Calculated properties

Task: estimate the vdW-DF2 result for the (100) surface of Si2CSn (Fmm2) (5.5 Å film).
Answer: ionization potential 5.04 eV

Task: estimate the HSE06 result for the (100) surface plane of tetragonal NaMg₂InSe₄ (I-42m) (9.4 Å slab).
Answer: ionization potential 6.04 eV

Q: What does HSE03 give for the (11-20) surface plane of rhombohedral Ga₃Al₂N₂As₃ (R3m) (5.5 Å slab)?
A: The ionization potential is 5.43 eV.

Q: What does PBEsol give for the (001) surface plane of monoclinic Mg₂GeSi₂O₈ (C2/m) (15.2 Å slab)?
A: The ionization potential is 6.69 eV.

Q: What does r2SCAN+rVV10 give for Al substituting for Sn (Al_Sn) in a sheet of SnAt₂ (1/12 substitution)?
A: The ionization potential is 4.59 eV.

Q: What does PBEsol give for the (110) surface plane of monoclinic RbTlS (C2/m) (12.6 Å slab)?
A: The ionization potential is 3.71 eV.

Q: What does PBEsol+D3(BJ)+SOC give for a two-dimensional crystal of trigonal AsSeCl (P3m1) (2 ML) (remark: doubtful)?
A: The ionization potential is 4.61 eV.

Q: What does HSE06 give for the (010) surface plane of orthorhombic Hg₃SeTe₂ (Imm2) (13.6 Å slab)?
A: The ionization potential is 5.33 eV.